First-principles data

According to DFT-PBEsol, Bi2Al4O9 [Pbam] (-2% biaxial strain in the (001) plane) has a longest distance from O to its first shell of neighbours of 2.171 Å and a strain normal to the (001) plane of 1.198 %.
According to DFT-PBE, GeSiO₄ [#5] (-3% axial strain in the [001] direction) has a longest distance from O to its first shell of neighbours of 1.749 Å and a mean transverse strain of 0.164 %.
At the DFT-PBE level, silicon dioxide [#5] (external pressure of 5 GPa) shows a longest distance from O to its first shell of neighbours of 1.643 Å and a change in volume of -9.928 %.
At the DFT (r2SCAN) level, yttrium niobate [#4] (-2% equibiaxial strain in (001)) shows a longest distance from O to its first shell of neighbours of 2.416 Å and a strain normal to the (001) plane of 1.728 %.
At the DFT-PBE level, MoWO₆ [#51] shows a longest distance from O to its first shell of neighbours of 1.913 Å.
According to DFT-PBEsol, Hf₂InLiO₆ [#25] (external pressure of 6 GPa) has a longest distance from O to its first shell of neighbours of 2.298 Å and a change in volume of -5.849 %.
According to DFT-PBEsol, monoclinic GaAlO3 [C2/m] (-1% biaxial strain in the (001) plane) has a longest distance from O to its first shell of neighbours of 2.057 Å and a strain normal to the (001) plane of 0.616 %.
At the DFT-PBE level, Zn₅MgO₆ [#8] (-1.5% equibiaxial strain in (001)) shows a longest distance from O to its first shell of neighbours of 2.010 Å and a strain normal to the (001) plane of 1.659 %.
At the DFT (LDA) level, CoKO₂ [#67] (+1% equibiaxial strain in (001)) shows a longest distance from O to its first shell of neighbours of 1.983 Å and a strain normal to the (001) plane of -0.836 %.
According to DFT-PBEsol, beta-HfMo2O8 [C2/c] (+2% biaxial strain in the (001) plane) has a longest distance from O to its first shell of neighbours of 2.386 Å and a strain normal to the (001) plane of -1.375 %.
At the DFT-PBEsol level, Sn₂GeSiO₈ [#6] (+0.75% equibiaxial strain in (001)) shows a longest distance from O to its first shell of neighbours of 2.281 Å and a strain normal to the (001) plane of -0.871 %.
According to DFT (r2SCAN), BST50 [#25] has a longest distance from O to its first shell of neighbours of 2.090 Å.
At the DFT (r2SCAN) level, MoW₂O₉ [#65] (-1.5% equibiaxial strain in (001)) shows a longest distance from O to its first shell of neighbours of 1.905 Å and a strain normal to the (001) plane of 0.188 %.
According to DFT (r2SCAN), karrooite (MgTi2O5) [Cmcm] (-2% biaxial strain in the (100) plane) has a longest distance from O to its first shell of neighbours of 2.146 Å and a strain normal to the (100) plane of 1.633 %.
At the DFT (r2SCAN) level, Y₂LuLaO₆ [#6] (-3% axial strain in the [010] direction) shows a longest distance from O to its first shell of neighbours of 3.078 Å and a mean transverse strain of 1.484 %.
According to DFT-PBE, disilicon dinitride oxide [#36] (+3% equibiaxial strain in (010)) has a longest distance from O to its first shell of neighbours of 1.658 Å and a strain normal to the (010) plane of -1.504 %.
At the DFT-PBE level, AgCuAu₂Na₁₂O₈ [#38] (-3% equibiaxial strain in (001)) shows a longest distance from O to its first shell of neighbours of 2.491 Å and a strain normal to the (001) plane of 1.454 %.
At the DFT-PBE level, zirconium titanate [#11] (-0.75% equibiaxial strain in (100)) shows a longest distance from O to its first shell of neighbours of 2.173 Å and a strain normal to the (100) plane of 0.402 %.
According to DFT-PBE, AlGa₂LuO₆ [#8] (+1.5% equibiaxial strain in (001)) has a longest distance from O to its first shell of neighbours of 2.257 Å and a strain normal to the (001) plane of -0.795 %.
At the DFT (r2SCAN) level, ZnMgO₂ [#59] (+2.4% axial strain in the [001] direction) shows a longest distance from O to its first shell of neighbours of 2.178 Å and a mean transverse strain of -0.594 %.
At the DFT-PBE level, VZr₁₁O₂₄ [#25] (+3% equibiaxial strain in (001)) shows a longest distance from O to its first shell of neighbours of 2.742 Å and a strain normal to the (001) plane of -1.800 %.
According to DFT-PBEsol, WNb₃O₈ [#10] (-1% axial strain in the [010] direction) has a longest distance from O to its first shell of neighbours of 2.073 Å and a mean transverse strain of 0.275 %.
According to DFT-PBEsol, Al₃GaO₆ [#6] (+2.4% equibiaxial strain in (001)) has a longest distance from O to its first shell of neighbours of 2.053 Å and a strain normal to the (001) plane of -1.399 %.
According to DFT (r2SCAN), VTi₂HfO₈ [#6] (+0.8% axial strain in the [100] direction) has a longest distance from O to its first shell of neighbours of 2.111 Å and a mean transverse strain of -0.279 %.
At the r²SCAN+D3(BJ) level, ruthenium(VIII) oxide [#15] (+0.8% axial strain in the [001] direction) shows a longest distance from O to its first shell of neighbours of 1.689 Å and a mean transverse strain of -0.192 %.
At the DFT (r2SCAN) level, Zn₃Mg₂O₅ [#8] (-2.4% equibiaxial strain in (001)) shows a longest distance from O to its first shell of neighbours of 1.976 Å and a strain normal to the (001) plane of 3.048 %.
According to DFT-PBEsol, titanium orthosilicate [#3] (-3% equibiaxial strain in (100)) has a longest distance from O to its first shell of neighbours of 1.812 Å and a strain normal to the (100) plane of -0.225 %.
According to DFT-PBE, SnSi₃O₈ [#71] (-1% equibiaxial strain in (001)) has a longest distance from O to its first shell of neighbours of 2.009 Å and a strain normal to the (001) plane of 0.299 %.
According to DFT-PBEsol, MnSrCO₂ [#47] (-1% axial strain in the [100] direction) has a longest distance from O to its first shell of neighbours of 1.982 Å and a mean transverse strain of 0.213 %.
According to DFT-PBE, ScSn2BiO6 [Imm2] (-1.5% biaxial strain in the (001) plane) has a longest distance from O to its first shell of neighbours of 2.213 Å and a strain normal to the (001) plane of 1.930 %.
At the PBE+D3(BJ) level, chromium(VI) oxide [#40] (-1.5% axial strain in the [001] direction) shows a longest distance from O to its first shell of neighbours of 1.756 Å and a mean transverse strain of 0.400 %.
According to DFT-PBEsol, tantalum(V) oxide [#55] has a longest distance from O to its first shell of neighbours of 2.040 Å.